DFT results

crystal & symmetry & case & theory & remark & result \\
\hline
Sc5NO5 & No. 12 & (100) face, 9.4 Å film & r²SCAN & - & nearest-neighbor distance averaged over all atoms 2.096 Å; height difference between the highest and lowest nuclei in the film 7.895 Å; shortest interatomic distance 2.005 Å \\
FeCo2Al8 & No. 71 & (001) face, 10.6 Å film & PBEsol & not the ground state & nearest-neighbor distance averaged over all atoms 2.416 Å; height difference between the highest and lowest nuclei in the film 9.170 Å; shortest interatomic distance 2.325 Å \\
Hf2CN & No. 129 & (110) face, 4.6 Å film & r²SCAN & - & nearest-neighbor distance averaged over all atoms 2.192 Å; height difference between the highest and lowest nuclei in the film 2.385 Å; shortest interatomic distance 2.134 Å \\
TaNi2Te2 & Pnma & sheet, 2 layers & r²SCAN+D3(BJ) & - & nearest-neighbor distance averaged over all atoms 2.501 Å; vertical height h between the lowest and highest atoms 14.06 Å; mean spacing of neighbouring layers 8.624 Å \\
WRh2 & No. 141 & (001) face, 5.7 Å film & r²SCAN & - & nearest-neighbor distance averaged over all atoms 2.680 Å; height difference between the highest and lowest nuclei in the film 3.772 Å; shortest interatomic distance 2.670 Å \\
MgCu2Se2 & No. 166 & (11-20) face, 15.7 Å film & HSE06 & - & nearest-neighbor distance averaged over all atoms 2.484 Å; height difference between the highest and lowest nuclei in the film 14.32 Å; shortest interatomic distance 2.402 Å \\
YbPt2B & P6222 & (11-20) surface, 3.6 Å film & r²SCAN & - & nearest-neighbor distance averaged over all atoms 2.134 Å; height difference between the highest and lowest nuclei in the film 2.628 Å; shortest interatomic distance 1.920 Å \\
Ba2Pt & - & (11-20) surface slab, about 9 Å thick, with Cu for the outermost Pt & PBEsol & - & nearest-neighbor distance averaged over all atoms 3.046 Å; vertical height h between the lowest and highest atoms 6.794 Å; nearest-neighbour distance from a substitution site to the rest of the slab 3.147 Å \\
LaPt2SnP & No. 129 & (110) face, 8.9 Å film & r²SCAN & - & nearest-neighbor distance averaged over all atoms 2.630 Å; height difference between the highest and lowest nuclei in the film 7.660 Å; shortest interatomic distance 2.340 Å \\
TiSbSe4 & C2/m & sheet, 1 layer & r²SCAN+D3(BJ) & - & nearest-neighbor distance averaged over all atoms 2.598 Å; vertical height h between the lowest and highest atoms 3.128 Å; lattice parameter a 3.693 Å; unit cell dimension b 6.579 Å \\
SrCa2N2 & No. 164 & (11-20) face, 5.9 Å film & HSE06 & - & nearest-neighbor distance averaged over all atoms 2.357 Å; height difference between the highest and lowest nuclei in the film 4.218 Å; shortest interatomic distance 2.240 Å \\
Hf2Mn3Ga & No. 194 & (10-10) face, 8.5 Å film & r²SCAN & - & nearest-neighbor distance averaged over all atoms 2.607 Å; height difference between the highest and lowest nuclei in the film 8.029 Å; shortest interatomic distance 2.370 Å \\